In experiments on SiO2 (hexagonal), the density is 2650 kg/m³ (298 K). Within r²SCAN+D3(BJ), SiO2 [P-3m1] is found to have a ρ of 3.560 g/cm3, a mean NN distance of 1.785 angstrom, an a of 2.668 angstrom and an average of the 3 shortest interatomic distances from the O site of 1.785 angstrom.

tetragonal Cd₄SnO₅ [#79] was studied in r2SCAN, where its ρ equals 7.838 g/cm3, its mean NN distance equals 2.238 angstrom, its a equals 7.395 angstrom, its lattice constant c equals 5.023 angstrom and its average of the 5 shortest interatomic distances from the Sn site equals 2.318 angstrom.

Within r2SCAN, tetragonal ordered Hf₀.₂₅Zr₀.₇₅Se₂ [#115] is found to have a ρ of 6.246 g/cm3, a mean NN distance of 2.671 angstrom, an a of 4.623 angstrom, a lattice constant c of 13.48 angstrom and an average of the 2 shortest interatomic distances from the Se site of 2.671 angstrom.

tetragonal Ti₄PdCu [#123] was studied in r2SCAN, where its ρ equals 6.392 g/cm3, its mean NN distance equals 2.738 angstrom, its a equals 2.926 angstrom, its lattice constant c equals 10.97 angstrom and its average of the 13 shortest interatomic distances from the Ti site equals 2.879 angstrom.